Calculated properties

According to DFT (r2SCAN), an In atom (neighbours O at 2.15, 2.16, 2.16, 2.19 and 2.21 Å; nearest metal In at 3.25 Å; 4.23 Å from the defect) at an O vacancy holding one H (charge 0; as H on metal; the missing O was bonded to 2 In and 2 Zn; nearest metals Zn at 2.0 Å, In at 2.1 Å, In at 2.1 Å, Zn at 3.2 Å and Zn at 3.5 Å) in amorphous In-Ga-Zn-O (In:Ga:Zn = 5:1:3) (remark: not checked against measurements; a learned potential made the glass; it may ionize in a larger cell; this method's Ga and In couplings were 30 to 70% too small in two measured radicals; the isotropic part lacks core polarization; this form is never the stable one in HSE06) has an isotropic hyperfine interaction with the indium-115 nucleus of 57.7 MHz, a smallest-magnitude eigenvalue of the In-115 hyperfine matrix of 57.4 MHz, an intermediate-magnitude principal value of the ¹¹⁵In hyperfine tensor of 57.6 MHz and a ¹¹⁵In hyperfine coupling tensor principal component (largest in magnitude) of 58.1 MHz.
At the HSE06 on r2SCAN geometries level, an In atom (neighbours O at 2.02, 2.03, 2.09 and 2.13 Å; nearest metal Zn at 3.19 Å; 5.48 Å from the defect) at an O vacancy with one H 3.4 Å away (charge 0; as H on metal; the missing O was bonded to 1 Ga and 3 Zn; the metals nearest to the vacant site are Zn at 1.8 Å, Ga at 1.8 Å, Zn at 2.9 Å, Zn at 3.4 Å and Zn at 3.4 Å) in amorphous In-Ga-Zn-O (In:Ga:Zn = 1:1:2) (remark: not checked against measurements; a learned potential made the glass; this method's Ga and In couplings were 30 to 70% too small in two measured radicals; the isotropic part lacks core polarization; this form is never the stable one in HSE06) shows an isotropic hyperfine interaction with the indium-115 nucleus of 39.3 MHz, a smallest-magnitude eigenvalue of the In-115 hyperfine matrix of 37.5 MHz, an intermediate-magnitude principal value of the ¹¹⁵In hyperfine tensor of 37.7 MHz and a ¹¹⁵In hyperfine coupling tensor principal component (largest in magnitude) of 42.6 MHz.
According to HSE06 on r2SCAN geometries, an In atom (neighbours O at 2.06, 2.14, 2.17, 2.25, 2.27 and 2.37 Å; nearest metal Zn at 2.96 Å; 5.86 Å from the defect) at an O vacancy holding one H (charge 0; as H on metal; the missing O was bonded to 3 Ga; nearest metals Ga at 1.7 Å, Ga at 1.9 Å, Ga at 2.2 Å, Ga at 3.0 Å and Zn at 3.4 Å) in InGaZnO4 quenched into the amorphous state at 3 K ps⁻¹ (remark: not checked against measurements; a learned potential made the glass; this method's Ga and In couplings were 30 to 70% too small in two measured radicals; the isotropic part lacks core polarization; this form is never the stable one in HSE06) has an isotropic hyperfine interaction with the indium-115 nucleus of 37.8 MHz, a smallest-magnitude eigenvalue of the In-115 hyperfine matrix of 34.6 MHz, an intermediate-magnitude principal value of the ¹¹⁵In hyperfine tensor of 35.0 MHz and a ¹¹⁵In hyperfine coupling tensor principal component (largest in magnitude) of 43.8 MHz.
According to DFT (r2SCAN), an In atom (neighbours O at 2.18, 2.19, 2.20, 2.25 and 2.28 Å; H at 2.06 Å; nearest metal Zn at 2.90 Å; 2.06 Å from the defect) at an O vacancy holding one H (charge 0; as H on metal; the missing O was bonded to 2 In and 2 Zn; nearest metals Zn at 1.9 Å, In at 2.0 Å, In at 2.0 Å, Zn at 2.3 Å and Zn at 3.1 Å) in amorphous In-Ga-Zn oxide (In:Ga:Zn = 5:1:6) (remark: not checked against measurements; a learned potential made the glass; it may ionize in a larger cell; this method's Ga and In couplings were 30 to 70% too small in two measured radicals; the isotropic part lacks core polarization; this form is never the stable one in HSE06) has an isotropic hyperfine interaction with the indium-115 nucleus of 177 MHz, a smallest-magnitude eigenvalue of the In-115 hyperfine matrix of 166 MHz, an intermediate-magnitude principal value of the ¹¹⁵In hyperfine tensor of 167 MHz and a ¹¹⁵In hyperfine coupling tensor principal component (largest in magnitude) of 197 MHz.
At the HSE06 on r2SCAN geometries level, an In atom (neighbours O at 2.18, 2.19, 2.19, 2.22, 2.23 and 2.23 Å; nearest metal Ga at 3.12 Å; 3.92 Å from the defect) at an O vacancy with one H 3.8 Å away (charge 0; as H on metal; the missing O was bonded to 1 In and 2 Ga; the metals nearest to the vacant site are In at 1.5 Å, Ga at 1.8 Å, Zn at 2.3 Å, Ga at 2.8 Å and Zn at 3.7 Å) in amorphous In-Ga-Zn-O (In:Ga:Zn = 1:2:1) (remark: not checked against measurements; a learned potential made the glass; this method's Ga and In couplings were 30 to 70% too small in two measured radicals; the isotropic part lacks core polarization; this form is never the stable one in HSE06) shows an isotropic hyperfine interaction with the indium-115 nucleus of -27.8 MHz, a smallest-magnitude eigenvalue of the In-115 hyperfine matrix of -27.6 MHz, an intermediate-magnitude principal value of the ¹¹⁵In hyperfine tensor of -27.7 MHz and a ¹¹⁵In hyperfine coupling tensor principal component (largest in magnitude) of -28.2 MHz.
According to LAK on r2SCAN geometries, an In atom (neighbours O at 2.06, 2.11, 2.19 and 2.33 Å; nearest metal In at 3.26 Å; 1.96 Å from the defect) with the most spin in its sphere at an O vacancy with one H 3.3 Å away (charge 0; as H on metal; the missing O was bonded to 1 In and 2 Zn; the metals nearest to the vacant site are In at 2.0 Å, In at 2.0 Å, In at 2.6 Å, In at 2.7 Å and In at 3.8 Å) in amorphous In-Zn-O with In:Zn = 2:1 (remark: not checked against measurements; a learned potential made the glass; it may ionize in a larger cell; the isotropic part lacks core polarization; this form is never the stable one in HSE06) has an isotropic hyperfine interaction with the indium-115 nucleus of 1752 MHz, a smallest-magnitude eigenvalue of the In-115 hyperfine matrix of 1682 MHz, an intermediate-magnitude principal value of the ¹¹⁵In hyperfine tensor of 1686 MHz and a ¹¹⁵In hyperfine coupling tensor principal component (largest in magnitude) of 1887 MHz.
According to LAK on r2SCAN geometries, an In atom (neighbours O at 2.03, 2.09, 2.10, 2.17 and 2.22 Å; nearest metal In at 3.14 Å; 2.25 Å from the defect) at an O vacancy with one H 2.9 Å away (charge 0; as H on metal; the missing O was bonded to 3 In and 1 Zn; the metals nearest to the vacant site are In at 2.1 Å, In at 2.2 Å, Zn at 2.3 Å, In at 2.3 Å and In at 3.6 Å) in amorphous In-Ga-Zn-O (In:Ga:Zn = 4:1:1) (remark: not checked against measurements; a learned potential made the glass; it may ionize in a larger cell; the isotropic part lacks core polarization; this form is never the stable one in HSE06) has an isotropic hyperfine interaction with the indium-115 nucleus of 227 MHz, a smallest-magnitude eigenvalue of the In-115 hyperfine matrix of 212 MHz, an intermediate-magnitude principal value of the ¹¹⁵In hyperfine tensor of 214 MHz and a ¹¹⁵In hyperfine coupling tensor principal component (largest in magnitude) of 255 MHz.
According to DFT (r2SCAN), an In atom (neighbours O at 2.06 and 2.10 Å; H at 2.04 Å; nearest metal Zn at 3.03 Å; 2.04 Å from the defect) with the most spin in its sphere at an O vacancy holding one H (charge 0; as H on metal; the missing O was bonded to 1 In, 1 Ga and 1 Zn; nearest metals Ga at 1.7 Å, Zn at 1.9 Å, In at 2.5 Å, In at 3.7 Å and In at 3.9 Å) in amorphous In-Ga-Zn-O (In:Ga:Zn = 2:1:1) (remark: not checked against measurements; a learned potential made the glass; it may ionize in a larger cell; this method's Ga and In couplings were 30 to 70% too small in two measured radicals; the isotropic part lacks core polarization; this form is never the stable one in HSE06) has an isotropic hyperfine interaction with the indium-115 nucleus of 7224 MHz, a smallest-magnitude eigenvalue of the In-115 hyperfine matrix of 7139 MHz, an intermediate-magnitude principal value of the ¹¹⁵In hyperfine tensor of 7140 MHz and a ¹¹⁵In hyperfine coupling tensor principal component (largest in magnitude) of 7392 MHz.